Relaxed structures from a DFT study of Ta substituting for Al at the Σ5 (310)[001] symmetric tilt grain boundary in L12 Al3Sc

They can include metastable forms and reference structures, such as a clean host or a free molecule. Learned potentials proposed many of the starting structures, and made any amorphous part.

A bicrystal and its third vector (Al131Sc44Ta), relaxed in r2SCAN:
176
Lattice="8.1732 0 0 4.0866 12.923 0.0004 0.0001 0.0008 29.1553" pbc="T T T"
Al 3.065 8.682 0.649
Al 7.151 8.682 0.649
Al 3.065 2.184 0.864
Al 7.151 2.184 0.864
Al 1.021 0.281 1.241
Al 5.108 0.284 1.246
Al 5.108 6.673 1.205
Al 9.194 6.671 1.208
Al 3.064 4.717 1.86
Al 7.151 4.717 1.86
Sc 7.151 11.267 1.945
Sc 11.238 11.267 1.945
Al 5.108 9.312 2.427
Al 9.194 9.312 2.429
Al 1.021 2.928 2.502
Al 5.108 2.924 2.504
Sc 3.065 7.358 3.214
Sc 7.15 7.358 3.214
Al 3.067 0.921 3.254
Al 7.148 0.921 3.254
Al 9.194 11.91 3.849
Al 5.108 5.432 3.853
Al 9.194 5.434 3.854
Al 5.108 11.909 3.851
Sc 3.064 3.522 4.535
Sc 7.152 3.522 4.535
Al 7.15 9.951 4.487
Al 11.238 9.951 4.487
Al 5.108 8.017 5.145
Al 9.194 8.019 5.143
Al 1.021 1.567 5.15
Al 5.108 1.567 5.154
Al 3.064 6.084 5.811
Al 7.151 6.084 5.811
Sc 7.15 12.546 5.787
Sc 11.238 12.546 5.787
Al 5.108 10.6 6.433
Al 9.194 10.598 6.431
Al 5.108 4.152 6.469
Al 9.194 4.155 6.469
Al 3.063 2.207 7.106
Al 7.152 2.207 7.106
Sc 3.067 8.659 7.102
Sc 7.148 8.659 7.102
Al 1.021 0.271 7.732
Al 5.108 0.271 7.731
Al 5.108 6.723 7.741
Al 9.194 6.725 7.74
Sc 3.064 4.787 8.42
Sc 7.151 4.787 8.42
Al 7.156 11.248 8.371
Al 11.233 11.248 8.371
Al 5.108 9.297 9.038
Al 9.194 9.291 9.034
Al 1.021 2.846 9.063
Al 5.108 2.846 9.062
Sc 3.073 0.899 9.664
Sc 7.143 0.899 9.664
Al 3.062 7.36 9.737
Al 7.153 7.36 9.737
Al 5.108 11.907 10.298
Al 9.194 11.892 10.343
Al 5.108 5.465 10.36
Al 9.194 5.472 10.361
Sc 7.153 9.952 10.904
Sc 11.236 9.952 10.904
Al 3.066 3.437 11.016
Al 7.149 3.437 11.016
Al 1.021 1.513 11.644
Al 5.108 1.497 11.672
Al 9.194 8.06 11.749
Al 5.108 8.062 11.763
Al 7.137 12.477 12.313
Al 11.251 12.477 12.314
Sc 3.064 6.028 12.364
Sc 7.151 6.027 12.364
Al 5.108 4.038 12.692
Al 9.194 4.044 12.694
Al 5.108 10.664 12.786
Al 9.194 10.626 12.863
Sc 3.061 2.234 13.796
Sc 7.154 2.234 13.796
Al 1.021 0.186 14.033
Al 5.108 0.145 14.067
Al 5.108 6.788 14.19
Al 9.194 6.755 14.211
Sc 3.059 8.926 14.16
Sc 7.156 8.926 14.161
Al 5.107 4.223 15.233
Al 9.194 4.194 15.239
Al 5.107 10.751 15.453
Ta 9.195 10.767 15.57
Al 3.077 6.23 15.785
Al 7.139 6.23 15.785
Al 7.168 12.608 15.817
Al 11.221 12.608 15.817
Al 5.108 8.19 16.447
Sc 1.021 1.617 16.52
Sc 5.108 1.635 16.526
Al 9.194 8.206 16.455
Al 3.057 3.597 17.013
Al 7.158 3.597 17.013
Al 7.14 10.015 17.125
Al 11.249 10.015 17.125
Sc 5.108 5.533 17.806
Sc 9.194 5.582 17.776
Al 5.108 12.004 17.861
Al 9.194 12.015 17.892
Al 3.055 1.02 18.447
Al 7.16 1.02 18.447
Al 3.072 7.495 18.422
Al 7.143 7.495 18.421
Al 1.021 2.976 19.057
Al 5.108 2.969 19.074
Sc 5.108 9.409 19.11
Sc 9.194 9.41 19.106
Al 3.058 4.911 19.722
Al 7.157 4.911 19.722
Al 7.139 11.361 19.762
Al 11.25 11.361 19.763
Sc 1.021 0.394 20.403
Sc 5.108 0.38 20.381
Al 5.108 6.85 20.389
Al 9.194 6.846 20.395
Al 3.065 2.33 21.016
Al 7.15 2.33 21.016
Al 3.065 8.768 21.054
Al 7.151 8.768 21.054
Sc 5.108 4.276 21.682
Sc 9.194 4.267 21.686
Al 5.108 10.714 21.695
Al 9.194 10.714 21.699
Al 3.063 6.205 22.326
Al 7.153 6.205 22.326
Al 7.151 12.658 22.322
Al 11.238 12.658 22.322
Al 1.021 1.685 22.958
Al 5.108 1.684 22.956
Sc 5.108 8.134 23.007
Sc 9.194 8.137 23.009
Al 3.065 3.637 23.626
Al 7.15 3.637 23.626
Al 7.151 10.076 23.653
Al 11.238 10.076 23.653
Al 5.108 5.568 24.322
Al 9.194 5.568 24.326
Sc 5.108 12.033 24.254
Sc 9.194 12.032 24.261
Al 3.065 1.03 24.887
Al 7.15 1.03 24.887
Al 3.065 7.459 24.946
Al 7.151 7.459 24.946
Sc 1.021 2.97 25.493
Sc 5.108 2.973 25.494
Al 5.108 9.486 25.595
Al 9.194 9.488 25.597
Al 7.151 11.406 26.232
Al 11.238 11.406 26.232
Al 3.064 4.864 26.347
Al 7.151 4.864 26.347
Al 1.021 0.449 26.9
Al 5.108 0.45 26.902
Sc 5.108 6.902 26.947
Sc 9.194 6.905 26.947
Al 3.065 8.89 27.27
Al 7.15 8.89 27.27
Al 3.064 2.263 27.372
Al 7.151 2.263 27.372
Sc 5.108 10.699 28.379
Sc 9.194 10.699 28.379
Al 7.152 12.743 28.61
Al 11.237 12.743 28.61
Sc 5.108 3.994 28.726
Sc 9.194 3.99 28.73
Al 3.064 6.126 28.774
Al 7.152 6.126 28.774

A bicrystal and its third vector (Al65Sc22Ta), relaxed in r2SCAN:
88
Lattice="4.0866 0 0 0 12.923 -0.0047 -0.0001 -0.0105 29.1962" pbc="T T T"
Al 3.065 8.684 0.652
Al 3.065 2.183 0.87
Al 1.022 0.283 1.245
Al 1.022 6.676 1.209
Al 3.065 4.718 1.864
Sc 3.065 11.272 1.949
Al 1.022 9.315 2.431
Al 1.022 2.929 2.508
Sc 3.065 7.359 3.218
Al 3.065 0.924 3.262
Al 1.022 5.436 3.858
Al 1.022 11.912 3.856
Sc 3.065 3.524 4.54
Al 3.065 9.954 4.492
Al 1.021 8.02 5.149
Al 1.021 1.568 5.162
Al 3.065 6.085 5.818
Sc 3.065 12.547 5.795
Al 1.021 10.602 6.438
Al 1.022 4.153 6.477
Al 3.065 2.208 7.113
Sc 3.065 8.662 7.105
Al 1.022 0.273 7.741
Al 1.021 6.725 7.748
Sc 3.065 4.785 8.43
Al 3.065 11.251 8.382
Al 1.022 9.295 9.041
Al 1.021 2.845 9.073
Sc 3.065 0.906 9.667
Al 3.065 7.36 9.742
Al 1.021 5.47 10.371
Al 1.022 11.905 10.354
Sc 3.065 9.949 10.908
Al 3.065 3.436 11.032
Al 1.022 1.489 11.679
Al 1.021 8.059 11.754
Al 3.065 12.479 12.316
Sc 3.065 6.032 12.373
Al 1.021 4.043 12.713
Al 1.021 10.628 12.882
Sc 3.065 2.234 13.81
Al 1.021 0.134 14.088
Al 1.022 6.737 14.226
Sc 3.065 8.918 14.178
Al 1.021 4.159 15.264
Ta 1.021 10.741 15.613
Al 3.065 6.182 15.8
Al 3.065 12.568 15.832
Al 1.021 8.176 16.49
Sc 1.021 1.583 16.552
Al 3.065 3.572 17.042
Al 3.065 10.016 17.2
Sc 1.021 5.544 17.806
Al 1.021 11.999 17.94
Al 3.065 1.01 18.494
Al 3.065 7.477 18.459
Al 1.021 2.959 19.091
Sc 1.021 9.398 19.142
Al 3.065 4.899 19.743
Al 3.065 11.347 19.829
Sc 1.021 0.376 20.444
Al 1.022 6.834 20.426
Al 3.065 2.316 21.05
Al 3.065 8.748 21.097
Sc 1.022 4.256 21.713
Al 1.021 10.693 21.744
Al 3.065 6.187 22.364
Al 3.065 12.641 22.366
Al 1.022 1.669 22.998
Sc 1.022 8.114 23.051
Al 3.065 3.621 23.664
Al 3.065 10.054 23.698
Sc 1.021 12.014 24.303
Al 1.022 5.55 24.362
Al 3.065 1.011 24.933
Al 3.065 7.439 24.99
Sc 1.022 2.954 25.537
Al 1.022 9.466 25.641
Al 3.065 11.385 26.277
Al 3.065 4.845 26.39
Al 1.022 0.43 26.948
Sc 1.022 6.88 26.99
Al 3.065 8.868 27.313
Al 3.065 2.243 27.415
Sc 1.022 10.679 28.425
Al 3.065 12.721 28.654
Sc 1.022 3.97 28.774
Al 3.065 6.104 28.818
